Simulation summary

We ran HSE06 ΔSCF on r2SCAN+rVV10 geometries on a surface Ga atom (bonded to 5 O; 4.4 Å below the adsorbate-free surface's top heavy atom) beside reacted H2S (split into SH (on Zn) and H (on O)) on amorphous InGaZnO4 with 6.9 OH per nm² (coverage 0.86 per nm²) (remark: its lab check passed, but had no case like this; one small patch, and a learned potential made the glass; the surface is metastable, as it has a lower form; its calibration, in a metal, may not carry over; other products may be lower) and found that its Ga 2p3/2 binding energy (referenced to the vacuum level of the adsorbate-free surface, calibrated to one measured line) is 1121.99 eV.